DFT results

rhombohedral Pb₄HfS₆ (space group #167) | r2SCAN+rVV10 | crystallographic density D_x 7.36 g/cc | energy relative to competing phases 84 meV atom⁻¹ | energy of cohesion 4.32 eV per atom
monoclinic LiNiO₂ (lithium nickelate) (space group #11) | r2SCAN+U | crystallographic density D_x 4.85 g/cc | energy relative to competing phases 7 meV atom⁻¹ [expt.: LiNiO2 (layered, R-3m): density = 4.8 g/cm³ (theoretical (crystallographic) density)]
monoclinic YCI (space group #14) | r2SCAN+D4 | crystallographic density D_x 4.98 g/cc | energy relative to competing phases 15 meV atom⁻¹ | N(E_F) 0.12 per eV per atom
tetragonal HfGeTe (space group #129) | r2SCAN | crystallographic density D_x 8.83 g/cc | energy relative to competing phases -23 meV atom⁻¹ | energy of cohesion 4.93 eV per atom | N(E_F) 0.20 per eV per atom [expt.: density = 9.88 g/cm³ (tetragonal, X-ray density)]
trigonal Zn₄Ta₂O₉ (space group #165) | r2SCAN | crystallographic density D_x 7.77 g/cc | energy relative to competing phases 31 meV atom⁻¹ | energy of cohesion 5.46 eV per atom
PbTiWO6 (space group P21/c) | r2SCAN | crystallographic density D_x 7.93 g/cc | energy relative to competing phases 39 meV atom⁻¹ | energy of cohesion 6.07 eV per atom
rhombohedral GaAl₂C (space group #166) | r2SCAN | crystallographic density D_x 4.27 g/cc | energy of cohesion 4.46 eV per atom | N(E_F) 0.221 per eV per atom
Li2CuTiO4 (space group C2/m) | r2SCAN+U | crystallographic density D_x 4.02 g/cc
Cs4PrDy2BiSeS7 (space group R3m) | r2SCAN | crystallographic density D_x 5.12 g/cc | energy relative to competing phases 11 meV atom⁻¹
cubic W₃Al (space group #223) | r2SCAN | crystallographic density D_x 15.63 g/cc | energy relative to competing phases -13 meV atom⁻¹ | energy of cohesion 6.96 eV per atom | N(E_F) 0.39 per eV per atom
hexagonal TaNbB₄ (space group #191) | r2SCAN | crystallographic density D_x 9.57 g/cc | energy relative to competing phases 34 meV atom⁻¹ | energy of cohesion 7.25 eV per atom | N(E_F) 0.32 per eV per atom
cubic AcAs (space group #225) | r2SCAN | crystallographic density D_x 7.50 g/cc | energy relative to competing phases -452 meV atom⁻¹ | energy of cohesion 4.98 eV per atom
rhombohedral CaLu₄Hf₃N₈ (space group #166) | r2SCAN | crystallographic density D_x 11.43 g/cc | energy relative to competing phases 22 meV atom⁻¹ | energy of cohesion 6.77 eV per atom | N(E_F) 0.12 per eV per atom
Ag3As11 (space group Cm) | r2SCAN | crystallographic density D_x 5.43 g/cc | energy relative to competing phases 162 meV atom⁻¹ | energy of cohesion 2.71 eV per atom | N(E_F) 0.23 per eV per atom
TaOBr3 (space group P42/mnm) | r2SCAN+rVV10 | crystallographic density D_x 5.63 g/cc | energy relative to competing phases -8 meV atom⁻¹ | energy of cohesion 4.78 eV per atom
monoclinic Cd₄AsPI₂ (space group #7) | r2SCAN+rVV10 | crystallographic density D_x 5.19 g/cc | energy relative to competing phases 14 meV atom⁻¹ | energy of cohesion 2.20 eV per atom
tetragonal Be₃SiAs₂Te₂ (space group #115) | r2SCAN+rVV10 | crystallographic density D_x 4.67 g/cc | energy relative to competing phases 18 meV atom⁻¹ | energy of cohesion 3.81 eV per atom
BaLaFeO4 (space group I4mm) | r2SCAN+U | crystallographic density D_x 6.50 g/cc | energy relative to competing phases 33 meV atom⁻¹
Nb2V4O9 (space group Pbcn) | r2SCAN+U | crystallographic density D_x 5.31 g/cc | energy relative to competing phases 6 meV atom⁻¹
orthorhombic Pt₂SiS₂ (space group #60) | r2SCAN | crystallographic density D_x 9.37 g/cc | energy relative to competing phases 248 meV atom⁻¹ | energy of cohesion 4.86 eV per atom
orthorhombic Be₅O₄F₂ (space group #38) | r2SCAN | crystallographic density D_x 2.83 g/cc | energy relative to competing phases 139 meV atom⁻¹ | energy of cohesion 5.90 eV per atom
monoclinic lanthanum monosilicate | r2SCAN | crystallographic density D_x 5.46 g/cc | energy relative to competing phases -35 meV atom⁻¹ | energy of cohesion 6.95 eV per atom
tetragonal K₃CuO₃ (space group #136) | r2SCAN+U | crystallographic density D_x 3.12 g/cc | energy relative to competing phases 31 meV atom⁻¹
monoclinic AgBiS₂ (silver bismuth disulfide) (space group #15) | r2SCAN | crystallographic density D_x 6.69 g/cc | energy relative to competing phases 10 meV atom⁻¹ | energy of cohesion 3.07 eV per atom [expt.: AgBiS2 (matildite, P-3m1): density = 6.9 g/cm³ (specific gravity of mineral)]